Calculated properties

With DFT-r2SCAN, we obtain for BaMg11Ag (space group No. 12) a bulk modulus of 37 GPa.